Calculations on orthorhombic Ni₆CuAl₅ [No. 71] with r2SCAN yield an unscreened Drude plasma frequency ħω_p of 6.11 eV, a minimum unscreened plasma energy over polarizations of 5.71 eV, a lowest plasmon frequency of 17.95 eV, a plasmonic quality factor −ε1/ε2 at 633 nm of 0.29, an αs (opaque sample) of 37 % and a visible transmittance T_vis at a film thickness of 10 nm of 43 %.

Calculations on monoclinic Ba₂GaGeAs [No. 11] with r2SCAN+rVV10 yield a C11 of 32.5 GPa, a C12 of 14.5 GPa, a C13 of 23.8 GPa, a C22 of 80.2 GPa, a C23 of 18.4 GPa and a C33 of 52.5 GPa.

With r2SCAN, we obtain for monoclinic NiRh₃Ge₄ [No. 6] an interband ε2 at 0.5 eV of 23, an interband ε2 at 0.75 eV of 16, an interband ε2 at 1 eV of 15, an interband ε2 at 1.25 eV of 20, an interband ε2 at 1.5 eV of 24 and an interband ε2 at 2 eV of 21.

Calculations on rhombohedral K₃Ce₃PuSe₈ [No. 166] with r2SCAN+rVV10 yield a closest Pu–Se contact distance of 2.90 angstrom, a closest Ce–Se contact distance of 2.94 angstrom and a closest K–Se contact distance of 3.30 angstrom.

Calculations on cubic Lu₃Al₅O₁₂ (LuAG) [No. 230] with r2SCAN yield an n-type DOS effective mass of 1.0 m₀, an effective conduction band density of states (300 K) of 2.5e+19 cm⁻³, a CB1–CB2 separation of 0.27 eV, an effective mass of holes of 5.1 m₀, a valence band DOS mass of 7.4 m₀ and a Nv at room temperature of 5e+20 cm⁻³.

With r2SCAN, we obtain for orthorhombic IrAgZn₆ [No. 25] an electric field gradient Vzz at Ag of -3.22 ×10²¹ V/m² and an EFG asymmetry (Ag) of 0.50.

With r2SCAN+rVV10, we obtain for monoclinic La₃Pd₂Sb₄ [No. 12] a closest Pd–Sb contact distance of 2.66 angstrom, a closest La–Pd contact distance of 3.08 angstrom and a closest La–Sb contact distance of 3.20 angstrom.

With r2SCAN, we obtain for Mg2Rh3Sn [Cmmm] a C44 of 95.9 GPa, a C55 of 89.5 GPa and a C66 of 70.3 GPa.

With r2SCAN, we obtain for orthorhombic HfFeZn₂ [No. 63] an orbital-resolved DOS at EF for Hf 5d (eV⁻¹ per Hf atom) of 0.95, an orbital-resolved DOS at EF for Fe 3d (eV⁻¹ per Fe atom) of 0.79 and an orbital-resolved DOS at EF for Zn 3d (eV⁻¹ per Zn atom) of 0.016.

With r2SCAN, we obtain for orthorhombic K₂EuNb₅O₁₅ [No. 55] a hole effective mass along the c axis of 2.2 m₀, a mh* along b of 25 m₀ and a mh* along a of 30 m₀.

Calculations on In6Br5Cl [Immm] with r2SCAN+rVV10 shifted to the HSE06 gap yield a refractive index extrapolated to infinite wavelength of 2.68, a high-frequency dielectric constant of 7.18, a n at 589 nm of 2.90, a Δn(λ → ∞) of 0.004, a Δn at 589 nm of 0.006 and an E_onset (direct absorption, α = 1/μm) of 1.44 eV.

With r2SCAN+U, we obtain for monoclinic VHP₂O₇ [No. 4] an energy above the convex hull of 21 meV per atom and a density of 2.90 g/cc.

Calculations on cubic K₂LiCuF₆ [No. 225] with r2SCAN yield a maximum sphere-projected spin moment of 1.22 μ_B.

With r2SCAN, we obtain for Sr3Ir2Ge4 [C2/m] a ⟨V_Bader⟩(Sr) of 19.5 Å^3, a ⟨V_Bader⟩(Ir) of 30.9 Å^3 and a ⟨V_Bader⟩(Ge) of 25.0 Å^3.

Calculations on cubic Sc₆CBi₂ [No. 225] with r2SCAN yield a R(450 nm) of 37 %, a R(550 nm) of 36 %, a R(633 nm) of 38 % and a R(650 nm) of 38 %.

With r2SCAN, we obtain for AcPdGa [P-6m2] a volume per atom of 25 A^3/atom.